First-principles data

At the RPBE at r2SCAN's lattice level, a N interstitial (N_{i}) in hafnium zirconate (Pc, no. 7) (polar orthorhombic phase, Hf and Zr in alternate (001) planes, charge -1, at a 3-fold site of O, C1 symmetry, local vibrational mode: the only one, mainly a stretch of O-N) (remark: its lab check passed, but had no case like this) shows a harmonic wavenumber of 905 cm-1.
According to PBEsol + Boltzmann transport with a constant mean free path, ZrRhGa (P-62m) (r2SCAN structure) (remark: the same calculation in r2SCAN missed its lab check; so anisotropic that a polycrystal's value can lie far from the mean) has an ordinary weak-field Hall coefficient at 295 K (negative if electron-like) (field along a) of -1.66 ×10⁻¹⁰ m³/C, an ordinary weak-field Hall coefficient at 295 K (negative if electron-like) (field along c) of 3.56 ×10⁻¹⁰ m³/C and an ordinary weak-field Hall coefficient at 295 K (negative if electron-like) (averaged over directions) of 0.084 ×10⁻¹⁰ m³/C.
According to r2SCAN + a Boltzmann size-effect model, hexagonal WC (P-6m2) ((10-10) top surface, current along [0001], single crystal with fully diffuse surfaces) (remark: not checked against measurements; its bulk resistivity comes from a calculation that missed its lab check) has a thin-film resistivity at 295 K (5 nm thick) of 32.4 μΩ cm, a thin-film resistivity at 295 K (10 nm thick) of 23.5 μΩ cm and a thin-film resistivity at 295 K (20 nm thick) of 18.3 μΩ cm.
According to ωB97X-D3(BJ), the gas-phase reaction MoO2Br2 + SiH3OSiOSiH3 → MoO2(SiBr(OSiH3)2)Br (second reactant: a molecular model of a twofold Si, which is a silylene; surface modeled: silica) (remark: a species has a lower, rearranged form) has a reaction entropy at 298 K and 1 bar of -171.7 J/(mol K) and a zero-point contribution to the reaction enthalpy of 5.1 kJ/mol.
At the DFT-LDA level, polar orthorhombic (Pca21) HfO2 with Be on 3.12% of the cation sites and compensating vacancies on 1.56% of the O sites ((111) film at 0% biaxial strain, one quasi-random Hf31BeO63 cell) (remark: not checked against measurements) shows a lattice constant a of 5.189 Å, a lattice constant b of 4.989 Å and a lattice constant c of 4.978 Å.
According to GGA-PBEsol, LaAlSi2 (P-3m1, no. 164) (crystal structure from r2SCAN) has a product ρλ of resistivity and mean free path (constant mean free path, along a) of 17.0 ×10⁻¹⁶ Ω m², a product ρλ of resistivity and mean free path (constant mean free path, along c) of 117 ×10⁻¹⁶ Ω m² and a product ρλ of resistivity and mean free path (constant mean free path, from the conductivity's mean over directions) of 23.8 ×10⁻¹⁶ Ω m².
At the RPBE level, a Ga dangling bond (backed by three N) near the interface of SiO2 on the polar faces of Al0.25Ga0.75N (0.6 Å into the Al0.25Ga0.75N from interface 1, the metal face, (0001), of Al0.25Ga0.75N against SiO2, total charge 0, reaction: Ga• + H2O → Ga-OH + H) (remark: one path at one site in one model; the released atom ends up bonded, not free; may include a change elsewhere in the stack; the reactants have a lower arrangement; not checked against measurements) shows a forward barrier of 1.47 eV.
At the DD-PBE0 level, the N_O defect in amorphous InGaZnO4 with a low mass density of 5.24 g cm⁻³ (O site, original bond lengths 1.82 Å (Ga), 2.15 Å (In), 2.19 Å (In)) (remark: a learned potential made the glass; not checked against measurements, and a related check on crystals missed; one site in one model) shows a reaction energy of filling the O vacancy (negative if favourable) (from ½N2, charge 0 when empty and -1 when filled, Fermi level at the conduction band minimum) of -0.06 eV and a reaction energy of filling the O vacancy (negative if favourable) (from ½N2, charge +2 when empty and -1 when filled, Fermi level at the conduction band minimum) of -1.92 eV.
According to r2SCAN ΔSCF on r2SCAN+rVV10 geometries, a surface Al atom (bonded to 9 Al, and to B of the adsorbate; 0.2 Å above the adsorbate-free surface's top heavy atom) beside intact adsorbed BCl3 on clean Al(111) (coverage 0.91 × 10¹⁴ cm⁻²) (remark: its lab check passed, but had no case like this) has a core-level Al 2p3/2 binding energy (from the Fermi level, calibrated to one measured line) of 72.40 eV, a core-level Al 2p3/2 binding-energy shift (relative to the substrate's own line) of -0.26 eV, an initial-state part of the Al 2p3/2 shift (relative to the substrate's own line) of -0.31 eV and a final-state (screening) part of the Al 2p3/2 shift (relative to the substrate's own line) of 0.05 eV.
According to r2SCAN+rVV10, trisilylamine adsorbed on chlorinated monoclinic HfO2(-111), with 2.3 terminal Cl and 6.9 bridging Cl per nm² (molecularly adsorbed at 0.76 per nm²) has a shortest nonbonded distance from adsorbate Si to surface Cl of 3.60 Å.
According to harmonic transition-state theory on optB88-vdW//rev-vdW-DF2, the reaction Mo(N(CH3)2)* + H* → Mo* + HN(CH3)2* on Si-terminated tetragonal MoSi2(112) (remark: the same calculation in rev-vdW-DF2 missed its lab check on barriers; the saddle is only one stage's, and another may be higher; DFT didn't follow the whole path) has a log10 of the forward rate constant in s⁻¹ (200 °C, per site at unit coverages) of -3.3, a log10 of the forward rate constant in s⁻¹ (300 °C, per site at unit coverages) of -0.3, a log10 of the forward rate constant in s⁻¹ (400 °C, per site at unit coverages) of 1.8 and a log10 of the backward rate constant in s⁻¹ (300 °C, per site at unit coverages) of 6.8.
According to HSE, Cr on the Si site (CrSi) in 4H-carborundum (quasi-cubic Si site, spin moment 3 μB in charge state -1 and 4 μB in charge state -2) (remark: such values missed their lab check) has an emission width at 0 K (hole capture at charge -2) of 0.40 eV.
At the GGA-PBEsol level, rutile-type TiO2 with 2 substitutional Y on the Ti sublattice and 1 vacancy on the O sublattice per 24-formula-unit cell (most stable ordering identified (P1), optimized at zero stress, undistorted rutile axes labeled so that a ≤ b) (remark: not checked against measurements; the rutile cell can't hold a distortion that may lower it; the cell is polar, so this may be a frozen ferroelectric's response; undoped rutile TiO2 comes out much too soft; includes local shifts around the defects) shows an ionic polarization from formal charges of 7.6 μC/cm².
At the r2SCAN+rVV10 level, calcium-doped ZrO2 in the polar Pca2_1 phase, Ca on 3.12% of cation sites with compensating V_O on 1.56% of O sites ((111) growth plane, -2% biaxial strain, disorder represented by a single quasi-random Zr31CaO63 supercell) shows a mean Bader charge of Ca of 1.58 e, a mean Bader charge of Zr of 2.68 e and a mean Bader charge of O of -1.34 e.
At the transition-state theory on rev-vdW-DF2//r2SCAN+rVV10 level, the reaction [C6H6N]* + CoCp2 → C5H5* + [C6H6N]Co(C5H5) (CoCp2 = bis(cyclopentadienyl)cobalt) at a full inhibitor layer of aniline (bound by aniline → C6H6N* + ½ H2; 5.4 per nm²), less one molecule per cell, on bare Cu(111) (1.48 nm² cell, gas at 10 Pa) (remark: not checked against measurements; a lower path may exist; an inhibitor lifts off the surface, over an unknown barrier; from a constrained structure, not a true saddle; with estimated vibrations) shows a log10 of the rate constant of the reaction from the adsorbed state in s⁻¹ (250 °C) of -29.7.
According to HSE06-D3(BJ)//r2SCAN+rVV10, the etch step (*Ge)GeHCl2 + HF(g) → *GeH + GeHCl2F(g) (HF breaking the last Ge-Ge back bond) on Ge(111), with one H on each top Ge atom (1.25 nm² cell) (remark: its k-points omit Γ, so the gap may be too wide) has a calculated gap of the thin slab with its surface states (before the step) of 1.82 eV, a highest occupied level of the slab (before the step, relative to vacuum) of -5.32 eV, a lowest unoccupied level of the slab (before the step, relative to vacuum) of -3.50 eV, a calculated gap of the thin slab with its surface states (at the transition state) of 1.82 eV, a calculated gap of the thin slab with its surface states (after the step, with any gaseous product gone) of 1.82 eV and a highest occupied level of the slab (after the step, with any gaseous product gone, relative to vacuum) of -4.87 eV.
At the RPBE ΔSCF on r2SCAN+rVV10 geometries level, an F atom (bonded to 3 Mo of the surface) of reacted SiF4 (split into F3Si (on O) and F (on Mo)) on half-monolayer (2×1) phase of O in triply coordinated sites on Mo(110) (coverage 0.89 × 10¹⁴ cm⁻²) (remark: its lab check passed, but had no case like this; other products may be lower) shows a core-level F 1s binding energy (from the Fermi level, calibrated to one measured line) of 684.31 eV.
At the r²SCAN level, Na on the In site (NaIn) in bixbyite indium sesquioxide (charge-state-specific ground-state geometry) (remark: not checked against measurements) shows a lowest principal value of the elastic dipole (positive if it expands the crystal) (charge -2, Fermi level at the valence band top) of 4.7 eV, a middle principal value of the elastic dipole (positive if it expands the crystal) (charge -2, Fermi level at the valence band top) of 4.7 eV and a highest principal value of the elastic dipole (positive if it expands the crystal) (charge -2, Fermi level at the valence band top) of 6.2 eV.
At the RPBE level, Ge on Sc's site in Al3Sc (Pm-3m) (remark: not checked against measurements) shows a formation energy relative to that of Ge's most stable site (extreme Al-rich limit, where a native defect costs no energy) of 0.34 eV, a formation energy relative to that of Ge's most stable site (extreme Sc-rich limit, where a native defect costs no energy) of 3.31 eV and a formation energy relative to that of Ge's most stable site (chemical potentials midway between their two extremes) of 1.83 eV.
At the r2SCAN+rVV10//rev-vdW-DF2 level, an adlayer of TiCp on Si-terminated C49-TiSi2(021) (axes a < c < b) (A = 1.9 nm²) (remark: not checked against measurements; may be too high, as it was run without spin) shows a mean formation energy per adsorbate (0.5 per nm², against Ti(s), CH4(g) and H2(g)) of 3.35 eV, a mean formation energy per adsorbate (1.1 per nm², against Ti(s), CH4(g) and H2(g)) of 3.37 eV, a mean formation energy per adsorbate (1.6 per nm², against Ti(s), CH4(g) and H2(g)) of 3.38 eV, a mean formation energy per adsorbate (2.1 per nm², against Ti(s), CH4(g) and H2(g)) of 3.52 eV, a mean formation energy per adsorbate (2.6 per nm², against Ti(s), CH4(g) and H2(g)) of 3.71 eV and a mean formation energy per adsorbate (3.2 per nm², against Ti(s), CH4(g) and H2(g)) of 3.87 eV.
According to HSE06 (relaxed in HSE06) + transition-state theory with r2SCAN prefactors, an O vacancy in amorphous In-Ga-Zn oxide (In:Ga:Zn = 3:2:1) (remark: a learned potential made the glass; not checked against measurements) has a standard deviation over samples of the activation energy of the defect's diffusivity (charge +2, 100 to 400 °C) of 0.18 eV.
According to r2SCAN+rVV10, Zn/Si co-substituted wurtzite AlN with cation-site fractions of 16.7% Zn and 16.7% Si (no applied stress, one SQS realization with cell contents Al32Zn8Si8N48) has a volume per cation site of 20.77 Å³, a c/a ratio of 1.613 and a mean internal parameter u of 0.3792.
According to HSE, an N dangling bond (backed by two Si) near the interface of Si4O5N2 on Si(001) (4.6 Å into the amorphous Si4O5N2 from interface 2, total charge 0, reaction: N-H → bare N + H on a nearby anion) (remark: one path at one site in one model; not checked against measurements) has a forward barrier of 2.73 eV, a reverse barrier of 0.54 eV and a reaction energy (final less initial state) of 2.19 eV.
According to GGA-PBEsol, Pca2₁ HfO2 with 6.25% Ti on the cation sites ((111) growth plane, +1% biaxial strain, disorder represented by a single quasi-random Hf30Ti2O64 supercell) (remark: not checked against measurements) has a mean static permittivity (at fixed strain) of 26.1, a static permittivity normal to the film (at fixed strain) of 24.5, a mean optical permittivity of 5.28, a static permittivity along the long axis a (at fixed strain) of 22.5, a static permittivity along b (at fixed strain) of 28.9 and a static permittivity along the polar axis c (at fixed strain) of 26.8.
According to scalar-relativistic CCSD(T), an isolated Si⁰–Ag⁰ atom pair (collision treated classically, repulsive wall only, lowest state found, as a function of relative translational energy) (remark: not checked against measurements; less sure, as one determinant describes the pair poorly) has a momentum-transfer cross section (at 300 eV) of 2.30 Å², a momentum-transfer cross section (at 1000 eV) of 1.17 Å² and a momentum-transfer cross section (at 3000 eV) of 0.560 Å².
According to HSE06-D3//r2SCAN+rVV10, HfCl4 adsorbed on fluorinated rutile GeO2(110) with 5.6 terminal and 5.6 bridging F per nm² (molecularly adsorbed at 0.93 per nm²) (remark: not checked against measurements; depends on the slab's thickness) has an adsorption energy (negative if bound) of -0.63 eV.
At the HSE06-D3(BJ)//r2SCAN+rVV10 level, the ligand transfer F* + SiCl2(CH3)2 → Cl* + SiFCl(CH3)2, which hands Cl to a top Zn atom (originally bonded to 5 F) on ZnF2(110) (cell area 1.65 nm²) (remark: r2SCAN+rVV10 missed its lab check on barriers) shows an activation barrier (from the adsorbed state) of 0.87 eV, a transition-state energy (relative to the separated reactants) of -0.18 eV, a reverse barrier (from the adsorbed products) of 0.79 eV and an overall barrier (largest rise from any state to a later one, desorption included) of 0.87 eV.
At the r2SCAN ΔSCF on r2SCAN+rVV10 geometries level, a surface Al atom (bonded to 6 Ni and 2 Al, and to Cl of the adsorbate; 0.2 Å above the adsorbate-free surface's top heavy atom; one of 4 alike) beside intact adsorbed WCl5 on clean (110) surface of NiAl (coverage 1.08 × 10¹⁴ cm⁻²) (remark: its lab check passed, but had no case like this; may include a change of magnetic state) shows a core-level Al 2p3/2 binding-energy shift (relative to the substrate's own line) of 0.44 eV and a final-state (screening) part of the Al 2p3/2 shift (relative to the substrate's own line) of -0.10 eV.
According to ωB97M-V//r2SCAN+rVV10, AlMe3 adsorbed on AlN(0001), with three F for every four top Al atoms (molecularly adsorbed at 1.00 per nm²) (remark: not checked against measurements; the slab has an unscreened polarization field; a bond of the surface opens) has an adsorption energy (against half a free Al2Me6 molecule) of -2.73 eV.
At the ωB97M-V//r2SCAN+rVV10 level, the reaction F* + SiMe3(NMe2) → NMe2* + SiMe3F (SiMe3(NMe2) = (dimethylamino)trimethylsilane) on non-crystalline Al2O3 with an areal fluorine density of 7.2 atoms nm⁻² (supercell area of 1.11 nm²) (remark: r2SCAN+rVV10 missed its lab check on barriers; one patch of a glass that a learned potential made; other bonds change too; the slab has a lower form) shows an activation barrier (from the adsorbed state) of 1.95 eV and a transition-state energy (relative to the separated reactants) of -0.05 eV.
According to r2SCAN+rVV10//rev-vdW-DF2, the reaction Ir(Me-amd)(CO)2(g) + 1/2 O3(g) → Ir(s) + CH3NC(CH3)NCH2(g) + 2 CO(g) + 1/2 O2(g) + 1/2 H2O(g) (Me-amd: N,N'-dimethylacetamidinate) (remark: this method missed its lab check, putting depositions too far uphill) has an electronic reaction energy of 0.58 eV, a reaction free energy with each gas at 1 bar (200 °C) of -1.30 eV, a reaction free energy with each gas at 1 bar (300 °C) of -1.65 eV and a reaction free energy with each gas at 1 bar (400 °C) of -2.00 eV.
At the ωB97M-V//ωB97X-D3(BJ) level, the gas-phase dissociation GeCl2I2⁻ → GeCl2I + I⁻ (remark: not checked against measurements) shows a dissociation energy at 0 K of 1.87 eV.